Calculated properties

wurtzite aluminium nitride (#186), calcium atom occupying an aluminum lattice site (CaAl), charge 0, spin 1/2, about Cs symmetry, nucleus: N with 3 Al at 1.90 to 1.94 Å and 1 Ca at 2.22 Å, with the most spin; HSE06; smallest-magnitude principal value of the ¹⁴N hyperfine tensor: -12.3 MHz; ¹⁴N HFC principal value Aii (second largest in magnitude): -12.3 MHz; A(¹⁴N) principal value (largest in magnitude): 94.5 MHz; core-polarization contribution to the ¹⁴N isotropic hyperfine coupling constant: -35.4 MHz